Simulation summary

The reaction O-H* + Ru(EtCp)2 → O-Ru(EtCp)* + EtCpH (Ru(EtCp)2 = bis(ethylcyclopentadienyl)ruthenium) at a full inhibitor layer of butanethiol (bound by BuSH + OH* → C4H9S* + H2O; 3.3 per nm²), less one molecule per cell, on amorphous HfO2 surface bearing 6.7 OH groups per nm² (1.19 nm² cell) was studied in r²SCAN+rVV10 (remark: not checked against measurements; a lower path may exist; one patch of a glass that a learned potential made), where its TS energy relative to separated reactants equals 1.22 eV, its activation energy Ea referenced to the adsorbed state equals 2.27 eV and its ETS(inhibited) − ETS(uninhibited), each at its best site equals 0.55 eV. Within r²SCAN+rVV10, the reaction MoCl5 → MoCl4* + Cl* at a full inhibitor layer of acetylacetone (enol) (bound by Hacac → C5H7O2* + ½ H2; 3.4 per nm²) on clean TiN (100) facet (1.78 nm² cell) (remark: not checked against measurements) is found to have a TS energy relative to separated reactants of -1.43 eV and an ETS(inhibited) − ETS(uninhibited), each at its best site of 4.19 eV. The reaction N-H* + Hf(MeCp)2Me(OMe) → N-Hf(MeCp)2(OMe)* + CH4 (Hf(MeCp)2Me(OMe) = methoxo(methyl)bis(methylcyclopentadienyl)hafnium) at a full inhibitor layer of acetylacetone (enol) (bound by Hacac + NH2* → C5H7O2* + NH3; 3.4 per nm²), less one molecule per cell, on non-crystalline Si3N4 with 4.3 surface NH2 and 4.3 surface NH per square nanometer (1.16 nm² cell) was studied in optB88-vdW//r²SCAN+rVV10 (remark: not checked against measurements; an unconfirmed saddle; its edge-sharing tetrahedra may be unusually reactive; one patch of a glass that a learned potential made; the slab has a lower form), where its TS energy relative to separated reactants equals 1.00 eV, its activation energy Ea referenced to the adsorbed state equals 2.21 eV and its ETS(inhibited) − ETS(uninhibited), each at its best site equals 1.16 eV. Within rev-vdW-DF2 on r²SCAN+rVV10 geometries, the reaction Si-C + H2 → Si-H + H-C of one molecule with one Si-C bond in amorphous SiBCN with 8% H (modelled as Si28B24N54C8H10) (at one 1.96 Å bond picked as typical, with the attacked Si bonded to 3 N and 1 C, and the leaving C to 1 B and 3 Si at angles of 80°, 108° and 134° to the bond) (remark: barely checked against measurements; the glass is a bond-switching model; other bonds change too; this glass's gap and easiest reactions may be those of defects; probably about 0.2 eV too low, to judge by coupled cluster on molecules) is found to have a barrier height ΔE‡ relative to the infinitely separated molecule and glass of 2.71 eV and an activation energy relative to the molecule's lowest-energy state next to the bond of 0.18 eV. Within r²SCAN+rVV10, the reaction MoOCl4 → MoOCl3* + Cl* at a full inhibitor layer of aniline (bound by aniline → C6H6N* + ½ H2; 2.0 per nm²) on bare W(110) (1.48 nm² cell) (remark: not checked against measurements) is found to have a TS energy relative to separated reactants of -5.21 eV, an activation energy Ea referenced to the adsorbed state of 0.50 eV and an E(adsorbed products) − E(separated reactants) of -5.50 eV. The reaction [C6H5N]H* + SiH3(NiPr2) → [C6H5N]SiH3* + HNiPr2 (SiH3(NiPr2) = (diisopropylamino)silane) at a full inhibitor layer of aniline (bound by aniline → C6H6N* + ½ H2; 5.4 per nm²), less one molecule per cell, on clean (111) surface of copper (1.48 nm² cell) was studied in r²SCAN+rVV10 (remark: not checked against measurements; a higher saddle may lie on the way; an unconfirmed saddle; other bonds change too), where its TS energy relative to separated reactants equals 1.35 eV and its activation energy Ea referenced to the adsorbed state equals 1.74 eV. Within optB88-vdW//r²SCAN+rVV10, the reaction [C2H3O2]* + Mo(MeCp)(CO)2(NO) → [C2H3O2]Mo(MeCp)(CO)(NO)* + CO (Mo(MeCp)(CO)2(NO) = dicarbonyl(methylcyclopentadienyl)(nitrosyl)molybdenum) at a full inhibitor layer of acetic acid (bound by AcOH + OH* → C2H3O2* + H2O; 5.4 per nm²) on amorphous Al2O3 surface bearing 7.2 OH groups per nm² (1.11 nm² cell) (remark: not checked against measurements; from a constrained structure, not a true saddle; one patch of a glass that a learned potential made; the reference layer relaxed to a lower form; the slab has a lower form) is found to have a TS energy relative to separated reactants of 0.77 eV and an activation energy Ea referenced to the adsorbed state of 1.61 eV. The reaction HfCp(OMe)3 → HfC8H14O3(H)* (in which the surface's O-H bond parts, with what it took from the surface in brackets; HfCp(OMe)3 = (cyclopentadienyl)trimethoxohafnium) on amorphous Ta2O5 surface bearing 4.7 OH groups per nm² (1.27 nm² cell) was studied in r²SCAN+rVV10 (remark: this method missed its lab check on barriers; from a constrained structure, not a true saddle; one patch of a glass that a learned potential made; the slab has a lower form), where its TS energy relative to separated reactants equals -2.15 eV. Within r²SCAN+rVV10, the reaction Ru(tmm)(CO)3 → Ru(tmm)(CO)2* + CO* (Ru(tmm)(CO)3 = tricarbonyl(trimethylenemethane)ruthenium) at a full inhibitor layer of acetic acid (bound by AcOH → C2H3O* + O* + ½ H2; 3.9 per nm²), less one molecule per cell, on bare Mo(110) (1.54 nm² cell) (remark: not checked against measurements; from a constrained structure, not a true saddle; the inhibitors move aside, over an unknown barrier; the top may be a constrained point on the way into the layer) is found to have a TS energy relative to separated reactants of 0.74 eV and an ETS(inhibited) − ETS(uninhibited), each at its best site of 6.09 eV. Within optB88-vdW//r²SCAN+rVV10, the reaction [C4H9O3P]H* + MoCl5 → [C4H9O3P]MoCl4* + HCl at a full inhibitor layer of butylphosphonic acid (bound by BuPO3H2 + OH* → PC4H10O3* + H2O; 5.6 per nm²) on Cu2O(100) model of the Cu native oxide, with 5.6 bridging OH sites per nm² (1.43 nm² cell) (remark: not checked against measurements; from a constrained structure, not a true saddle) is found to have a TS energy relative to separated reactants of 4.35 eV. Within r²SCAN+rVV10, the reaction [C6H6N]* + MoCl5 → Cl* + [C6H6N]MoCl4 at a full inhibitor layer of aniline (bound by aniline → C6H6N* + H*; 4.5 per nm²) on clean C54-TiSi2(001) (1.57 nm² cell) (remark: not checked against measurements; from a constrained structure, not a true saddle; the slab has a lower form) is found to have a TS energy relative to separated reactants of 0.74 eV. The reaction PH3(g) → PH2* + H* (dissociative adsorption; PH2 goes to the Si atom and H to the C atom) at the two atoms of one dimer (bare Si and bare C) on bare Si(001)-2×1 surface (2.36 nm² cell) was studied in r²SCAN+rVV10 (remark: this method missed its lab check on barriers), where its transition state energy with respect to the isolated reactants equals -0.28 eV and its reverse barrier equals 2.19 eV.